DFT-PBEsol predicts that the band of the antisymmetric C-H stretch of CH3 bonded to O (16 modes per cell) on low-cristobalite SiO2(101) (OCH3 coverage: 4.9 nm⁻²) (A_cell = 1.6 nm²) (remark: not checked against measurements; rough, from few k-points) has an IR intensity per cell summed over both in-plane directions of 270 km/mol.
DFT-PBEsol predicts that the band of the rock of SiH2 bonded to Si (mixed with the wag of SiH2 bonded to Si; one mode per cell) at the reacting site after the step Si2H6(g) → Si2H5* + H* (at the two atoms of one dimer (bare Si and bare Ge)) on adsorbate-free Si(001)-(2x1) (A_cell = 2.4 nm²) (remark: not checked against measurements; the product may have lower forms; rough, from few k-points) has an IR intensity per cell summed over both in-plane directions of 59 km/mol.